Simulation summary

Compound	Case	Theory	Spin magnetic moment within the atom-centered spheres of the MoCl at 12.62 fs into the trajectory [μ_B]	Spin magnetic moment within the atom-centered spheres of the MoCl at 24.62 fs into the trajectory [μ_B]	Spin magnetic moment within the atom-centered spheres of the MoCl at 42.08 fs into the trajectory [μ_B]	Spin magnetic moment within the atom-centered spheres of the MoCl at 60.36 fs into the trajectory [μ_B]	Spin magnetic moment within the atom-centered spheres of the MoCl at 78.56 fs into the trajectory [μ_B]	Spin magnetic moment within the atom-centered spheres of the MoCl at 96.86 fs into the trajectory [μ_B]
monolayer of MoS2 with S replaced by Cl at 1.4 per nm²	recoil ejection of MoCl from the surface, kick along the outward normal to the group MoCl as a whole with ligands that it shared with its neighbours, which has 5 Mo-S and 2 Cl-Mo bonds to the surface and whose Mo lies 1.77 Å below the highest atom, 1.40 nm² cell at 0 K, one trajectory after a recoil of 15.32 eV	r2SCAN molecular dynamics	0.00	1.16	2.44	2.71	2.53	2.50